Simulation summary

At the DFT (PBEsol) level, a Hfᵢ center in hexagonal La₂O₃ (minimum-energy geometry along the jump path) (remark: not checked against measurements) shows a lowest eigenvalue of the elastic dipole tensor in charge state +4, with the Fermi level at the VBM (positive for lattice expansion) of 15.8 eV, an elastic dipole P_mid (intermediate eigenvalue, positive for outward expansion of the crystal), charge +4, EF = VBM of 17.6 eV and a highest principal component of the elastic dipole tensor, P_max (charge state +4, Fermi level at the valence band maximum, positive for expansion of the host) of 34.5 eV.
At the hybrid DFT (HSE06) level, a Ruᵢ center in wurtzite AlN (minimum-energy geometry along the jump path) (remark: a rival form or path lies close; not checked against measurements) shows a lowest eigenvalue of the elastic dipole tensor in charge state +2, with the Fermi level at the VBM (positive for lattice expansion) of 11.6 eV, an elastic dipole P_mid (intermediate eigenvalue, positive for outward expansion of the crystal), charge +2, EF = VBM of 11.6 eV and a highest principal component of the elastic dipole tensor, P_max (charge state +2, Fermi level at the valence band maximum, positive for expansion of the host) of 19.1 eV.
According to DFT (r2SCAN), a Cr_Cu center in theta-CuAl₂ [I4/mcm] (remark: not checked against measurements) has a P_min, lowest principal value of the elastic dipole tensor Pij (P > 0 for expansion) of 2.6 eV, an intermediate eigenvalue of the elastic dipole tensor (positive for lattice expansion) of 3.9 eV and a largest principal value of the elastic dipole tensor (positive for lattice expansion) of 3.9 eV.
At the DD-r²SCAN level, the Va_O-Si_Hf complex in m-HfO₂ (minimum-energy configuration at every charge state) (remark: not checked against measurements) shows a lowest eigenvalue of the elastic dipole tensor in charge state +2, with the Fermi level at the VBM (positive for lattice expansion) of -17.2 eV, an elastic dipole P_mid (intermediate eigenvalue, positive for outward expansion of the crystal), charge +2, EF = VBM of -6.8 eV and a highest principal component of the elastic dipole tensor, P_max (charge state +2, Fermi level at the valence band maximum, positive for expansion of the host) of 10.9 eV.
At the DD-r²SCAN level, an O_C center in cubic diamond (C) (minimum-energy configuration at every charge state) (remark: the spin is unsure) shows a lowest eigenvalue of the elastic dipole tensor in charge state 0 (positive for lattice expansion) of -3.0 eV, an intermediate principal elastic dipole component, charge 0 (sign convention: positive = expansive) of 18.2 eV and a highest principal component of the elastic dipole tensor, P_max (charge state 0, positive for expansion of the host) of 22.1 eV.
At the DFT (r2SCAN) level, interstitial B in bixbyite In2O3 [Ia-3] (in the lowest form on its migration path) (remark: a rival form or path lies close; not checked against measurements) shows a lowest eigenvalue of the elastic dipole tensor in charge state +3, with the Fermi level at the VBM (positive for lattice expansion) of 14.6 eV, an elastic dipole P_mid (intermediate eigenvalue, positive for outward expansion of the crystal), charge +3, EF = VBM of 15.7 eV and a highest principal component of the elastic dipole tensor, P_max (charge state +3, Fermi level at the valence band maximum, positive for expansion of the host) of 20.2 eV.
At the DFT (r2SCAN) level, a Mo_Ga center in beta-Ga₂O₃ (minimum-energy configuration at every charge state) (remark: not checked against measurements) shows a lowest eigenvalue of the elastic dipole tensor in charge state +3, with the Fermi level at the VBM (positive for lattice expansion) of 4.9 eV, an elastic dipole P_mid (intermediate eigenvalue, positive for outward expansion of the crystal), charge +3, EF = VBM of 10.0 eV and a highest principal component of the elastic dipole tensor, P_max (charge state +3, Fermi level at the valence band maximum, positive for expansion of the host) of 11.9 eV.
At the hybrid DFT (HSE06) level, a Tiᵢ center in zinc-blende GaAs (minimum-energy geometry along the jump path) (remark: the same calculation in r2SCAN missed its lab check) shows a lowest eigenvalue of the elastic dipole tensor in charge state +2, with the Fermi level at the VBM (positive for lattice expansion) of 6.9 eV, an elastic dipole P_mid (intermediate eigenvalue, positive for outward expansion of the crystal), charge +2, EF = VBM of 6.9 eV and a highest principal component of the elastic dipole tensor, P_max (charge state +2, Fermi level at the valence band maximum, positive for expansion of the host) of 7.8 eV.
At the hybrid DFT (HSE06) level, a Znᵢ center in hexagonal GaN (minimum-energy geometry along the jump path) (remark: a rival form or path lies close; not checked against measurements) shows a lowest eigenvalue of the elastic dipole tensor in charge state +2, with the Fermi level at the VBM (positive for lattice expansion) of 11.5 eV, an elastic dipole P_mid (intermediate eigenvalue, positive for outward expansion of the crystal), charge +2, EF = VBM of 17.7 eV and a highest principal component of the elastic dipole tensor, P_max (charge state +2, Fermi level at the valence band maximum, positive for expansion of the host) of 17.7 eV.
According to RPBE, the Va_Ru-In_Ru complex in hcp Ru (minimum-energy geometry along the jump path) (remark: a rival form or path lies close; the same calculation in PBEsol missed its lab check) has a P_min, lowest principal value of the elastic dipole tensor Pij (P > 0 for expansion) of 2.4 eV, an intermediate eigenvalue of the elastic dipole tensor (positive for lattice expansion) of 2.4 eV and a largest principal value of the elastic dipole tensor (positive for lattice expansion) of 8.0 eV.
According to hybrid DFT (HSE06), B on Si's site next to interstitial H in 4H-SiC [P63mc] (in its lowest form at each charge) (remark: not checked against measurements) has a lowest eigenvalue of the elastic dipole tensor in charge state -1, with the Fermi level at the VBM (positive for lattice expansion) of -8.9 eV, an elastic dipole P_mid (intermediate eigenvalue, positive for outward expansion of the crystal), charge -1, EF = VBM of -8.9 eV and a highest principal component of the elastic dipole tensor, P_max (charge state -1, Fermi level at the valence band maximum, positive for expansion of the host) of 15.5 eV.
According to RPBE, the Va_Co-Mo_Co complex in alpha-Co (minimum-energy geometry along the jump path) (remark: a rival form or path lies close; this method missed its lab check) has a P_min, lowest principal value of the elastic dipole tensor Pij (P > 0 for expansion) of -1.5 eV, an intermediate eigenvalue of the elastic dipole tensor (positive for lattice expansion) of 0.0 eV and a largest principal value of the elastic dipole tensor (positive for lattice expansion) of 2.3 eV.
According to hybrid DFT (HSE06), the Va_O-F_O complex in HfSiO₄ [I4₁/amd] (minimum-energy configuration at every charge state) (remark: not checked against measurements) has a lowest eigenvalue of the elastic dipole tensor in charge state -1, with the Fermi level at the VBM (positive for lattice expansion) of -3.0 eV, an elastic dipole P_mid (intermediate eigenvalue, positive for outward expansion of the crystal), charge -1, EF = VBM of -1.1 eV and a highest principal component of the elastic dipole tensor, P_max (charge state -1, Fermi level at the valence band maximum, positive for expansion of the host) of 3.3 eV.
At the DD-r²SCAN level, a Na_Mg center in MgO [Fm3̄m] (minimum-energy configuration at every charge state) (remark: the supercell may bias an open shell's anisotropy; not checked against measurements) shows a lowest eigenvalue of the elastic dipole tensor in charge state 0 (positive for lattice expansion) of 6.7 eV, an intermediate principal elastic dipole component, charge 0 (sign convention: positive = expansive) of 6.9 eV and a highest principal component of the elastic dipole tensor, P_max (charge state 0, positive for expansion of the host) of 6.9 eV.
According to DD-r²SCAN, an Oᵢ center in diamond-cubic Ge [Fd3̄m] (minimum-energy configuration at every charge state) has a lowest eigenvalue of the elastic dipole tensor in charge state 0 (positive for lattice expansion) of 2.5 eV, an intermediate principal elastic dipole component, charge 0 (sign convention: positive = expansive) of 2.6 eV and a highest principal component of the elastic dipole tensor, P_max (charge state 0, positive for expansion of the host) of 13.8 eV.
At the HSEsol level, the Hᵢ-Ga_Sn complex in cassiterite (SnO₂) (minimum-energy configuration at every charge state) (remark: not checked against measurements) shows a lowest eigenvalue of the elastic dipole tensor in charge state 0 (positive for lattice expansion) of -9.3 eV, an intermediate principal elastic dipole component, charge 0 (sign convention: positive = expansive) of -6.9 eV and a highest principal component of the elastic dipole tensor, P_max (charge state 0, positive for expansion of the host) of 4.0 eV.